Calculated properties

formula; space group; functional; energy of formation [eV/atom]
Cs3AuI2; I4/mmm; DFT (LDA); -1.23
Pt2CuGa2; P-3m1; rev-vdW-DF2; -0.43